Formula, Functional, Remark, Smallest bond length between Ti of the adsorbate and Si of the surface [Å], Shortest bond from adsorbate Ti to surface Ti [Å], Smallest bond length between Cl of the adsorbate and Ti of the surface [Å], Length of the longest Ti-Cl bond within the adsorbed species [Å]
TiCl₄ adsorbed on the Si/Ti-terminated Ti₅Si₃(0001) surface, rev-vdW-DF2, the program warned about an electronic state, 2.56, 3.31, 2.39, 2.41